Relaxed structures from a DFT study of N2 adsorbed on Mo(321) precovered with 12.6 NH per nm²

They can include metastable forms and reference structures, such as a clean host or a free molecule. Learned potentials proposed many of the starting structures, and made any amorphous part.

A slab (H14Mo66N16), relaxed in rev-vdW-DF2 with the first 30 atoms held:
96
Lattice="9.9571 0 0 -1.9914 11.1768 0 0 0 25" pbc="T T F"
Mo 0 0 6
Mo 7.966 1.863 6
Mo 5.974 3.726 6
Mo 3.983 5.588 6
Mo 1.991 7.451 6
Mo 0 9.314 6
Mo 2.987 0.532 6.841
Mo 0.996 2.395 6.841
Mo 8.961 4.258 6.841
Mo 6.97 6.121 6.841
Mo 4.978 7.983 6.841
Mo 2.987 9.846 6.841
Mo 5.974 1.065 7.683
Mo 3.983 2.927 7.683
Mo 1.991 4.79 7.683
Mo 0 6.653 7.683
Mo 7.966 8.516 7.683
Mo 5.974 10.379 7.683
Mo 8.961 1.597 8.525
Mo 6.97 3.46 8.525
Mo 4.978 5.322 8.525
Mo 2.987 7.185 8.525
Mo 0.996 9.048 8.525
Mo -0.996 10.911 8.525
Mo 3.983 0.266 9.366
Mo 1.991 2.129 9.366
Mo 0 3.992 9.366
Mo 7.966 5.854 9.366
Mo 5.974 7.717 9.366
Mo 3.983 9.58 9.366
Mo 6.966 0.819 10.186
Mo 4.974 2.678 10.176
Mo 2.98 4.524 10.197
Mo 0.985 6.395 10.19
Mo -1.01 8.261 10.185
Mo 6.955 10.129 10.186
Mo 0.008 1.318 11.042
Mo 7.968 3.188 11.048
Mo 5.972 5.054 11.05
Mo 3.977 6.912 11.048
Mo 1.991 8.769 11.04
Mo 0.003 10.627 11.032
Mo 4.987 0.025 11.876
Mo 3.011 1.869 11.93
Mo 0.994 3.738 11.909
Mo -0.997 5.619 11.932
Mo 6.968 7.49 11.909
Mo 4.986 9.341 11.902
Mo 8.05 0.505 12.796
Mo 6.058 2.377 12.791
Mo 4.085 4.23 12.776
Mo 2.064 6.071 12.796
Mo 0.085 7.932 12.8
Mo 8.061 9.822 12.797
Mo 0.954 1.127 13.611
Mo 8.972 3.04 13.62
Mo 7.005 4.927 13.628
Mo 4.948 6.729 13.635
Mo 2.963 8.624 13.623
Mo 0.977 10.485 13.622
N 7.162 1.561 14.332
N 3.292 5.363 14.286
N 1.365 7.285 14.28
N -0.68 9.088 14.29
N 7.199 10.875 14.34
Mo 5.68 0.038 14.44
Mo 3.7 1.871 14.437
N 5.134 3.362 14.366
Mo 5.777 9.265 14.437
Mo 1.753 3.68 14.453
Mo 7.745 7.446 14.518
Mo -0.206 5.58 14.614
N 2.309 0.563 15.117
N 0.311 2.363 15.088
N 8.278 4.242 15.113
N 6.273 6.132 15.112
N 4.291 7.979 15.093
N 2.294 9.876 15.102
H 9.406 0.016 15.294
H 7.395 1.914 15.27
H 5.404 3.796 15.261
H 3.248 5.499 15.306
H 1.339 7.346 15.307
H -0.572 9.193 15.309
N 1.068 4.825 15.941
N -1.051 6.811 15.985
N 5.063 10.379 16.02
H 2.061 0.352 16.091
H 0.097 2.232 16.085
H 8.039 4.049 16.095
H 6.081 5.936 16.103
H 4.087 7.82 16.086
H 2.083 9.69 16.089
N 4.451 11.133 16.677
H 0.853 4.587 16.917
H 8.63 6.545 16.938

A slab (H14Mo66N16), relaxed in rev-vdW-DF2 with the first 30 atoms held:
96
Lattice="9.9571 0 0 -1.9914 11.1768 0 0 0 25" pbc="T T F"
Mo 0 0 6
Mo 7.966 1.863 6
Mo 5.974 3.726 6
Mo 3.983 5.588 6
Mo 1.991 7.451 6
Mo 0 9.314 6
Mo 2.987 0.532 6.841
Mo 0.996 2.395 6.841
Mo 8.961 4.258 6.841
Mo 6.97 6.121 6.841
Mo 4.978 7.983 6.841
Mo 2.987 9.846 6.841
Mo 5.974 1.065 7.683
Mo 3.983 2.927 7.683
Mo 1.991 4.79 7.683
Mo 0 6.653 7.683
Mo 7.966 8.516 7.683
Mo 5.974 10.379 7.683
Mo 8.961 1.597 8.525
Mo 6.97 3.46 8.525
Mo 4.978 5.322 8.525
Mo 2.987 7.185 8.525
Mo 0.996 9.048 8.525
Mo -0.996 10.911 8.525
Mo 3.983 0.266 9.366
Mo 1.991 2.129 9.366
Mo 0 3.992 9.366
Mo 7.966 5.854 9.366
Mo 5.974 7.717 9.366
Mo 3.983 9.58 9.366
Mo 6.967 0.808 10.189
Mo 4.964 2.671 10.187
Mo 2.974 4.528 10.19
Mo 0.985 6.4 10.187
Mo -1.006 8.266 10.182
Mo 6.964 10.128 10.194
Mo 0.006 1.327 11.046
Mo 7.959 3.19 11.05
Mo 5.966 5.04 11.047
Mo 3.988 6.903 11.042
Mo 2.003 8.764 11.037
Mo 0.001 10.636 11.037
Mo 4.986 0.003 11.884
Mo 2.994 1.873 11.915
Mo 0.996 3.751 11.931
Mo -0.995 5.623 11.906
Mo 6.983 7.473 11.912
Mo 4.993 9.339 11.913
Mo 8.046 0.532 12.791
Mo 6.072 2.337 12.795
Mo 4.046 4.204 12.805
Mo 2.075 6.062 12.804
Mo 0.102 7.968 12.781
Mo 8.074 9.836 12.775
Mo 0.993 1.16 13.64
Mo 8.997 3.072 13.624
Mo 6.929 4.864 13.626
Mo 4.936 6.743 13.626
Mo 2.951 8.622 13.625
Mo 0.999 10.458 13.61
N 5.269 3.486 14.295
N 3.35 5.423 14.294
N 1.296 7.219 14.287
N -0.816 8.964 14.34
N 7.168 10.857 14.328
N 7.174 1.535 14.363
Mo 7.728 7.418 14.361
Mo 5.725 9.301 14.358
Mo 3.73 1.831 14.457
Mo -0.243 5.595 14.503
Mo 3.752 11.162 14.531
Mo 1.759 3.733 14.617
N 2.303 0.492 15.092
N 0.3 2.381 15.119
N 8.256 4.278 15.105
N 6.308 6.16 15.097
N 4.324 8.031 15.098
N 2.293 9.83 15.12
H 7.452 1.978 15.248
H 9.343 -0.001 15.29
H 5.252 3.655 15.31
H 3.312 5.474 15.322
H 1.404 7.323 15.306
H -0.589 9.332 15.274
N 3.04 2.97 15.936
N 0.918 4.961 15.984
H 2.121 0.35 16.093
H 0.058 2.194 16.101
H 8.057 4.082 16.094
H 6.083 6 16.085
H 4.098 7.87 16.086
H 2.037 9.623 16.092
N 5.698 0.582 16.496
H 2.849 2.718 16.914
H 0.619 4.676 16.924
N 5.686 0.894 17.585

A slab (H14Mo66N16), relaxed in rev-vdW-DF2 with the first 30 atoms held:
96
Lattice="9.9571 0 0 -1.9914 11.1768 0 0 0 25" pbc="T T F"
Mo 0 0 6
Mo 7.966 1.863 6
Mo 5.974 3.726 6
Mo 3.983 5.588 6
Mo 1.991 7.451 6
Mo 0 9.314 6
Mo 2.987 0.532 6.841
Mo 0.996 2.395 6.841
Mo 8.961 4.258 6.841
Mo 6.97 6.121 6.841
Mo 4.978 7.983 6.841
Mo 2.987 9.846 6.841
Mo 5.974 1.065 7.683
Mo 3.983 2.927 7.683
Mo 1.991 4.79 7.683
Mo 0 6.653 7.683
Mo 7.966 8.516 7.683
Mo 5.974 10.379 7.683
Mo 8.961 1.597 8.525
Mo 6.97 3.46 8.525
Mo 4.978 5.322 8.525
Mo 2.987 7.185 8.525
Mo 0.996 9.048 8.525
Mo -0.996 10.911 8.525
Mo 3.983 0.266 9.366
Mo 1.991 2.129 9.366
Mo 0 3.992 9.366
Mo 7.966 5.854 9.366
Mo 5.974 7.717 9.366
Mo 3.983 9.58 9.366
Mo 6.966 0.812 10.175
Mo 4.975 2.669 10.189
Mo 2.977 4.535 10.185
Mo 0.975 6.401 10.19
Mo -1.012 8.257 10.199
Mo 6.965 10.129 10.184
Mo 0.005 1.319 11.043
Mo 7.967 3.193 11.043
Mo 3.981 6.912 11.041
Mo 1.984 8.765 11.042
Mo 0.011 10.633 11.043
Mo 5.977 5.053 11.053
Mo 5.009 0.012 11.922
Mo 2.994 1.88 11.897
Mo 1 3.751 11.9
Mo 8.954 5.612 11.933
Mo 4.979 9.328 11.859
Mo 6.97 7.493 11.951
Mo 8.062 0.499 12.778
Mo 6.076 2.379 12.769
Mo 4.063 4.212 12.781
Mo 2.087 6.086 12.785
Mo 0.066 7.934 12.83
Mo 8.066 9.819 12.807
Mo 1.034 1.215 13.615
Mo 8.943 2.974 13.621
Mo 4.954 6.745 13.623
Mo 2.954 8.612 13.625
Mo 0.961 10.465 13.616
Mo 6.96 4.904 13.659
N 7.165 1.535 14.336
N 5.266 3.483 14.292
N 3.277 5.341 14.286
N 1.308 7.22 14.303
N -0.674 9.116 14.323
N 7.155 10.847 14.326
Mo 5.693 0.022 14.403
Mo 5.711 9.309 14.407
Mo 3.76 1.844 14.455
Mo 1.762 3.729 14.513
Mo -0.208 5.523 14.459
Mo 7.762 7.444 14.663
N 2.324 0.536 15.096
N 0.314 2.408 15.116
N 8.285 4.216 15.093
N 6.245 6.099 15.132
N 4.28 8.004 15.084
N 2.32 9.889 15.11
H 9.383 0.031 15.26
H 7.361 1.882 15.287
H 5.27 3.669 15.305
H 3.399 5.482 15.299
H 1.308 7.351 15.323
H -0.529 9.296 15.324
N 3.008 3.04 15.929
N -0.913 6.67 15.946
H 2.087 0.377 16.083
H 0.095 2.19 16.096
H 8.098 4.079 16.093
H 5.985 5.889 16.104
H 4.096 7.849 16.084
N 6.932 8.621 16.084
H 2.09 9.706 16.093
N 6.334 9.396 16.736
H 2.613 2.627 16.785
H -1.033 6.522 16.953

A slab (H14Mo66N16), relaxed in rev-vdW-DF2 with the first 30 atoms held:
96
Lattice="9.9571 0 0 -1.9914 11.1768 0 0 0 25" pbc="T T F"
Mo 0 0 6
Mo 7.966 1.863 6
Mo 5.974 3.726 6
Mo 3.983 5.588 6
Mo 1.991 7.451 6
Mo 0 9.314 6
Mo 2.987 0.532 6.841
Mo 0.996 2.395 6.841
Mo 8.961 4.258 6.841
Mo 6.97 6.121 6.841
Mo 4.978 7.983 6.841
Mo 2.987 9.846 6.841
Mo 5.974 1.065 7.683
Mo 3.983 2.927 7.683
Mo 1.991 4.79 7.683
Mo 0 6.653 7.683
Mo 7.966 8.516 7.683
Mo 5.974 10.379 7.683
Mo 8.961 1.597 8.525
Mo 6.97 3.46 8.525
Mo 4.978 5.322 8.525
Mo 2.987 7.185 8.525
Mo 0.996 9.048 8.525
Mo -0.996 10.911 8.525
Mo 3.983 0.266 9.366
Mo 1.991 2.129 9.366
Mo 0 3.992 9.366
Mo 7.966 5.854 9.366
Mo 5.974 7.717 9.366
Mo 3.983 9.58 9.366
Mo 6.965 0.802 10.193
Mo 4.971 2.677 10.181
Mo 2.978 4.53 10.187
Mo 0.98 6.399 10.188
Mo -1.009 8.262 10.191
Mo 6.958 10.134 10.184
Mo 0.007 1.323 11.046
Mo 7.964 3.189 11.048
Mo 3.98 6.91 11.038
Mo 1.993 8.766 11.044
Mo 0 10.636 11.038
Mo 5.975 5.044 11.052
Mo 4.987 0.011 11.882
Mo 3.002 1.869 11.903
Mo 1.004 3.748 11.913
Mo -0.997 5.61 11.916
Mo 6.966 7.492 11.913
Mo 4.981 9.333 11.919
Mo 8.051 0.516 12.799
Mo 6.074 2.342 12.791
Mo 4.057 4.211 12.791
Mo 2.083 6.082 12.792
Mo 0.071 7.941 12.789
Mo 8.065 9.84 12.787
Mo 1.03 1.211 13.635
Mo 8.966 3.013 13.619
Mo 6.955 4.907 13.638
Mo 4.943 6.736 13.627
Mo 2.938 8.617 13.634
Mo 0.984 10.454 13.621
N 5.257 3.468 14.295
N 3.281 5.353 14.299
N 1.266 7.2 14.306
N -0.719 9.078 14.288
N 7.185 1.554 14.355
Mo 3.749 1.844 14.444
Mo 5.738 9.276 14.377
N 7.145 10.822 14.354
Mo 1.757 3.746 14.527
Mo -0.229 5.568 14.452
Mo 7.712 7.455 14.499
Mo 3.737 11.174 14.529
N 2.321 0.522 15.096
N 0.31 2.417 15.124
N 8.287 4.251 15.092
N 6.263 6.142 15.118
N 4.307 8.019 15.098
N 2.286 9.834 15.128
H 9.388 0.021 15.279
H 7.436 1.965 15.264
H 5.284 3.68 15.302
H 3.394 5.481 15.315
H 1.277 7.389 15.318
H -0.593 9.208 15.301
N 3.008 3.034 15.921
N -1.01 6.775 15.916
H 2.118 0.353 16.089
H 0.09 2.217 16.108
H 8.085 4.098 16.088
H 6.036 5.937 16.099
H 4.089 7.855 16.087
H 2.039 9.633 16.104
N 5.716 0.569 16.504
H 2.63 2.612 16.781
H 8.561 6.364 16.776
N 5.721 0.872 17.595
